First-principles data

r²SCAN on r²SCAN+rVV10 geometries gives one N2 molecule in non-crystalline SiO2 of normal mass density from a bond-switching simulation (deepest energy well in a single cell, centered 3.06 Å from the closest atom of the undisturbed matrix, with a closest contact of 2.94 Å between N and O) (remark: not checked against measurements; the glass is a bond-switching model) a solution energy (from the free gas, negative if bound) of -0.03 eV. RPBE on r²SCAN geometries predicts that tungsten incorporated on the ruthenium sublattice (W(Ru)) in cubic RuAl (ruthenium monoaluminide) (Pm-3m) (chemical-potential range limited by precipitation of the pure elements or by vacancies forming spontaneously, without other compounds as competing phases) (remark: not checked against measurements) has a solution energy (Ru-rich, W from bulk W) of 1.37 eV and a solution energy (Al-rich, W from bulk W) of 0.10 eV. RPBE on rescaled r²SCAN geometries gives N bound to the Al vacancy in cubic Al3Sc (scandium trialuminide) (Pm-3m) (N coordinated by 3 Al and 2 Sc, vacancy formation energy included, N from NH3 releasing H2, removed Al referenced to elemental Al) (remark: not checked against measurements) a solution energy (without zero-point energy) of 1.41 eV and a solution energy (with zero-point energy from r2SCAN) of 1.00 eV. optB86b-vdW on r²SCAN geometries predicts that Ag on Al's site in CuAl2 (I4/mcm) (remark: not checked against measurements) has a solution energy (against bulk Ag and bulk Al) of 0.59 eV. PBEsol on r²SCAN geometries gives an additional sodium atom in the amorphous Ta50N32O18 matrix (relaxed from the largest voids, site-averaged) (remark: not checked against measurements; a learned potential made the glass; the glass settled further at some sites) a solution energy (against bulk Na) of -0.84 eV. PBEsol on r²SCAN geometries gives aluminum incorporated on the nitrogen sublattice (Al(N)) in cubic ZrN (zirconium mononitride) (Fm-3m) (remark: not checked against measurements) a solution energy (against bulk Al and N2) of 8.17 eV. r²SCAN on r²SCAN+rVV10 geometries predicts that one Ar atom in a-SiCN:H with 39 at.% H (modeled as Si36N22C28H54) (deepest energy well in a single cell, centered 2.94 Å from the closest atom of the undisturbed matrix, with a closest contact of 2.95 Å between Ar and H) (remark: not checked against measurements; the glass is a bond-switching model) has a solution energy (from the free gas, negative if bound) of -0.08 eV. RPBE on rescaled r²SCAN geometries gives F bound to the Al vacancy in cubic AuAl2 (purple gold) (Fm-3m) (F coordinated by 1 Al, vacancy formation energy included, F from HF releasing H2, removed Al referenced to elemental Al) (remark: not checked against measurements; it has a very soft mode at the vacancy, so its vibrations are rough) a solution energy (with zero-point energy from r2SCAN) of 1.82 eV. r²SCAN predicts that an additional vanadium atom in the amorphous SiO2 matrix (net charge 0, mean of per-cell minimum-energy sites) (remark: not checked against measurements; a learned potential made the glass) has a solution energy (against bulk V) of 2.64 eV and a solution energy (against a free V atom) of -2.01 eV. RPBE on r²SCAN geometries predicts that tantalum incorporated on the silicon sublattice (Ta(Si)) in hexagonal Ti5Si3 (pentatitanium trisilicide) (P63/mcm) (chemical-potential range limited by precipitation of the pure elements or by vacancies forming spontaneously, without other compounds as competing phases) (remark: not checked against measurements) has a solution energy (Ti-rich, Ta from bulk Ta) of 1.46 eV and a solution energy (Si-rich, Ta from bulk Ta) of 3.46 eV. PBEsol on r²SCAN geometries predicts that silver incorporated on the molybdenum sublattice (Ag(Mo)) in tetragonal Mo2N (dimolybdenum nitride) (I41/amd) (chemical-potential range limited by precipitation of the pure elements or by vacancies forming spontaneously, without other compounds as competing phases) (remark: not checked against measurements; the host's order may not be its lowest; the perfect host can distort, which makes this less sure; may not be converged with the cell's size) has a solution energy (Mo-rich, Ag from bulk Ag) of 1.34 eV and a solution energy (N-rich, Ag from bulk Ag) of 1.05 eV. PBE0-D3(BJ) on r²SCAN+rVV10 geometries predicts that one CH4 molecule in porous organosilicate glass (SiCOH) with a CH3:Si ratio of 2:3 (Si27C18O45H54 model) (at the minimum-energy site of one simulation cell, centre 2.82 Å from the closest atom of the guest-free glass, closest contact H···H = 2.53 Å) (remark: not checked against measurements; the glass is a bond-switching model) has a solution energy (from the free gas, negative if bound) of -0.27 eV. PBEsol on r²SCAN geometries gives an additional silver atom in the amorphous Ta4N5 matrix (relaxed from the largest voids, site-averaged) (remark: not checked against measurements; a learned potential made the glass; the glass settled further at some sites) a solution energy (against bulk Ag) of 1.03 eV. PBE0-D3(BJ) on r²SCAN+rVV10 geometries gives one NH3 molecule in a-SiOC (9 at.% C, H-free, Si42C10O64 supercell) (deepest energy well in a single cell, centered 2.19 Å from the closest atom of the undisturbed matrix, with a closest contact of 1.98 Å between N and Si) (remark: not checked against measurements; the glass is a bond-switching model; for the intact gas, which may also react with the glass) a solution energy (from the free gas, negative if bound) of -0.88 eV. r²SCAN+rVV10 on rescaled r²SCAN geometries predicts that an interstitial sulfur atom (S(i)) in tetragonal TiAl (titanium monoaluminide) (P4/mmm) (ground-state configuration, S adjacent to 4 Ti and 2 Al, S2 gas as the S reservoir) (remark: not checked against measurements; run without spin, though r2SCAN would give the crystal moments) has a solution energy (without zero-point energy) of -0.35 eV and a solution energy (with zero-point energy from r2SCAN) of -0.30 eV. RPBE on r²SCAN geometries gives tungsten incorporated on the vanadium sublattice (W(V)) in hexagonal VN (vanadium mononitride) (P-6m2) (chemical-potential range limited by precipitation of the pure elements or by vacancies forming spontaneously, without other compounds as competing phases) (remark: not checked against measurements) a solution energy (V-rich, W from bulk W) of 1.19 eV and a solution energy (N-rich, W from bulk W) of -0.75 eV. optB86b-vdW on r²SCAN geometries predicts that copper incorporated on the niobium sublattice (Cu(Nb)) in cubic NbC (niobium(IV) carbide) (Fm-3m) (chemical-potential range limited by precipitation of the pure elements or by vacancies forming spontaneously, without other compounds as competing phases) (remark: not checked against measurements) has a solution energy (Nb-rich, Cu from bulk Cu) of 3.33 eV and a solution energy (C-rich, Cu from bulk Cu) of 3.20 eV. r²SCAN gives Ta on Si's site in MoSi2 (I4/mmm) (rich limits set by the pure elements or spontaneous vacancies, ignoring other compounds) (remark: not checked against measurements; may not be converged with the cell's size) a solution energy (Mo-rich, Ta from bulk Ta) of 1.62 eV and a solution energy (Si-rich, Ta from bulk Ta) of 2.32 eV. r²SCAN predicts that an extra Zn atom in densified amorphous SiO2 (charge 0, mean over cells' lowest sites) (remark: not checked against measurements; the glass is a bond-switching model) has a solution energy (against bulk Zn) of 1.55 eV and a solution energy (against a free Zn atom) of 0.07 eV. r²SCAN+rVV10 predicts that one CO2 molecule in OSG (SiCOH) with one methyl group per Si atom (modeled as Si22C22O33H66) (deepest energy well in a single cell, centered 1.25 Å from the closest atom of the undisturbed matrix, with a closest contact of 2.53 Å between O and H) (remark: not checked against measurements; the glass is a bond-switching model) has a solution energy (from the free gas, negative if bound) of -0.40 eV and a zero-point correction to the solution energy of 0.02 eV. PBEsol on r²SCAN geometries predicts that an extra Cu atom in densified amorphous SiO2 (charge 0, mean over cells' lowest sites) (remark: not checked against measurements; the glass is a bond-switching model) has a solution energy (against bulk Cu) of 3.43 eV and a solution energy (against a free Cu atom) of -0.65 eV. r²SCAN predicts that O bound to the Ti vacancy in orthorhombic TiSi2 (titanium disilicide) (Cmcm) (relative to the defect-free crystal, O adjacent to 3 Si, H2O as O source and H2 as by-product, pure Ti as reservoir for the removed Ti) (remark: not checked against measurements) has a solution energy (without zero-point energy) of 3.70 eV and a solution energy (with zero-point energy) of 3.49 eV. rev-vdW-DF2 on r²SCAN+rVV10 geometries predicts that one Ar atom in amorphous Si4O5N2 (at one cell's lowest site, centred 2.85 Å from the nearest atom of the undisturbed glass, closest contact Ar to O 2.94 Å) (remark: not checked against measurements; a learned potential made the glass) has a solution energy (from the free gas, negative if bound) of -0.02 eV. r²SCAN+rVV10 on rescaled r²SCAN geometries predicts that interstitial F in Mo3Si (Pm-3n) (most stable site, F taken from F2 gas) (remark: not checked against measurements) has a solution energy (without zero-point energy) of 1.92 eV and a solution energy (with zero-point energy from r2SCAN) of 1.96 eV.